Computed values

1. reaction Ru(CH2C(CH)CH2)(CO)3* → Ru(CO)3* + CH2C(CH)CH2* on Ru(0001) precovered with 12.6 O per nm², surface cell area 1.59 nm²: optB88-vdW//rev-vdW-DF2 (remark: the same calculation in rev-vdW-DF2 missed its lab check on clean surfaces' barriers; the barrier may be too high, as the path starts above the reactants' lowest state) intrinsic activation energy of the surface step, from the adsorbed reactant 1.11 eV, E_TS − E(separately adsorbed products) 2.01 eV
2. reaction Ni(Cp)* → Ni* + (Cp)* on Ni/Si-terminated NiSi(010) (axes b < a < c): optB88-vdW//rev-vdW-DF2 (remark: the same calculation in rev-vdW-DF2 missed its lab check) intrinsic activation energy of the surface step, from the adsorbed reactant 0.71 eV
3. COH* → OH* + C* on Al-terminated Ni₂Al₃(101̄1): rev-vdW-DF2 (remark: this method missed its lab check) intrinsic activation energy of the surface step, from the adsorbed reactant 0.12 eV
4. CH₃C(CH)NH₂(a) → CH₃C(C)NH₂(a) + H(a) on CoSi₂(110)-Co/Si: r2SCAN+rVV10//rev-vdW-DF2 (remark: the same calculation in rev-vdW-DF2 missed its lab check) intrinsic activation energy of the surface step, from the adsorbed reactant 1.56 eV
5. Al(CH₃)F* → Al(CH₃)* + F* on the Al-terminated NiAl(100) surface: optB88-vdW//rev-vdW-DF2 (remark: the same calculation in rev-vdW-DF2 missed its lab check) intrinsic activation energy of the surface step, from the adsorbed reactant 0.35 eV
6. Si₃H₈* → SiH₃SiH₂SiH₂* + H* on the Ni-terminated (100) surface of δ-Ni₂Si (b < a < c setting) with 2.9 PF₃/nm² preadsorbed, surface cell area 1.05 nm²: rev-vdW-DF2 (remark: this method missed its lab check on clean surfaces' barriers; the layer rearranges into a higher form than its reference, and a lower one may exist; an adsorbate has partly split; it may split as it lands) intrinsic activation energy of the surface step, from the adsorbed reactant 0.05 eV
7. Cu(hfac)(cod)* → Cu(cyclo[CCH₂CH₂CHCHCH₂CH₂CH])(hfac)* + H* on the Al-terminated θ-CuAl₂(001) surface with 1.6 CH₃CH(CH₂)CH₃ nm⁻² preadsorbed, 1.83 nm² cell, cod: 1,5-cyclooctadiene, hfac: hexafluoroacetylacetonate: optB88-vdW//rev-vdW-DF2 (remark: the same calculation in rev-vdW-DF2 missed its lab check on clean surfaces' barriers; the surface itself rearranges; an adsorbed state may be short-lived; it may split as it lands; the layer has a lower arrangement that the search missed; the barrier may be too high, as the path starts above the reactants' lowest state; the barrier may be too low, as DFT didn't follow the whole path) intrinsic activation energy of the surface step, from the adsorbed reactant 1.07 eV
8. the reaction Al(CH3CH(CH2)CH3)2(Cp)* → Al(CH3CH(CH2)CH3)(Cp)* + CH3CH(CH2)CH3* on Al-terminated D023-ZrAl3(110): RPBE//rev-vdW-DF2 (remark: the reactant is unbound in this method, so this means little; the top lies below the separated reactants or products) intrinsic activation energy of the surface step, from the adsorbed reactant -0.04 eV
9. SiFI₃* → SiI₃* + F* on Si-terminated HfSi(210) (b < c < a): optB88-vdW//rev-vdW-DF2 (remark: the same calculation in rev-vdW-DF2 missed its lab check; an adsorbate has partly split; it probably has a faster way to split) intrinsic activation energy of the surface step, from the adsorbed reactant 1.36 eV
10. Rh(111) surface step N₂O(a) → N₂(a) + O(a) (1.9 MeCp/nm² preadsorbed), surface cell area 1.57 nm²: RPBE//rev-vdW-DF2 (remark: the reactant is unbound in this method, so this means little; the top lies below the separated reactants or products) intrinsic activation energy of the surface step, from the adsorbed reactant -0.05 eV
11. reaction Ir(C2H4)2(acac)* → Ir(C2H4)2* + acac* on Ir(111) precovered with 7.4 Si per nm², 1.61 nm² cell, acac: acetylacetonate: RPBE//rev-vdW-DF2 intrinsic activation energy of the surface step, from the adsorbed reactant 0.46 eV, apparent activation barrier, referenced to the gas-phase reactant -0.70 eV
12. the reaction cyclo[CH(SiI2)CHCHCHCH]* → cyclo[CH(SiI)CHCHCHCH]* + I* on Si-terminated C49-TiSi2(021) (axes a < c < b): r2SCAN+rVV10//rev-vdW-DF2 (remark: the same calculation in rev-vdW-DF2 missed its lab check) intrinsic activation energy of the surface step, from the adsorbed reactant 0.06 eV
13. the reaction SiH3CH3* → SiH2CH3* + H* on Si-terminated NbSi2(10-12) precovered with 3.9 N(CH3)2 per nm², 1.53 nm² cell: rev-vdW-DF2 (remark: this method missed its lab check on clean surfaces' barriers; an adsorbed state may be short-lived; the layer rearranges into a higher form than its reference, and a lower one may exist) intrinsic activation energy of the surface step, from the adsorbed reactant 0.24 eV
14. SiI₂CH₃* dissociation to SiICH₃* and I* on Mo/Si-terminated t-MoSi₂(110): optB88-vdW//rev-vdW-DF2 (remark: the same calculation in rev-vdW-DF2 missed its lab check; further bonds break past the saddle; the top lies below the separated reactants or products) intrinsic activation energy of the surface step, from the adsorbed reactant 0.11 eV
15. reaction (CH3)2NNH2* → N(CH3)2* + NH2* on Mo(110) precovered with 1.1 PhMe per nm², surface cell area 1.75 nm²: rev-vdW-DF2 (remark: this method missed its lab check on clean surfaces' barriers) intrinsic activation energy of the surface step, from the adsorbed reactant 0.31 eV
16. reaction Hf(NH2)Cp2Cl2* → Hf(HCl)Cp2(NH)Cl* on Hf/N-terminated HfN(100): RPBE//rev-vdW-DF2 (remark: an adsorbate's ring lies on the surface, and has nearly left its metal; the path's real top is probably higher; only an estimate, as no saddle converged) intrinsic activation energy of the surface step, from the adsorbed reactant 2.61 eV